DFT-PBEsol run on HfPtSSe3, sheet (remark: doubtful) finished: electron affinity = 4.80 eV
PBE0@PBE run on WSSe, 2D sheet (remark: doubtful) finished: electron affinity = 3.35 eV
DFT-PBE run on SrGeO2, sheet finished: electron affinity = 1.01 eV
rSCAN run on ZrHfSe4, 2D sheet finished: electron affinity = 5.15 eV
PBEsol+SOC run on AlInO3, 2D sheet, on the lattice of GaAlO3 (remark: doubtful) finished: electron affinity = 7.56 eV
DFT-PBEsol run on As2ScSbSe2Te4, sheet (remark: doubtful) finished: electron affinity = 4.68 eV
r²SCAN+D4 run on Bi5SbTe9, 2D sheet finished: electron affinity = 4.41 eV
HSE06@PBE run on ZrS2, 2D sheet finished: electron affinity = 5.47 eV
DFT-PBEsol run on SnS2, sheet, +3% biaxial strain in its plane finished: electron affinity = 5.49 eV
HSEsol run on CoCl2, 2D sheet finished: electron affinity = 4.19 eV
DFT (LDA) run on NiI2, 2D sheet finished: electron affinity = 5.04 eV
PBE0@PBE run on InSe, sheet, +2.4% uniaxial strain in its plane, at right angles to a shortest lattice vector finished: electron affinity = 4.13 eV
PBEsol+SOC run on MoWS2Se2, 2D sheet, +3.2% uniaxial strain along a shortest lattice vector finished: electron affinity = 4.18 eV
DFT (LDA) run on Ga2TeSe, 2D sheet, +3% biaxial strain in its plane (remark: doubtful) finished: electron affinity = 4.88 eV
PBEsol+D3 run on GaSe, sheet finished: electron affinity = 3.54 eV
DFT-PBEsol run on Mo2S3Se, 2D sheet (remark: doubtful) finished: electron affinity = 3.88 eV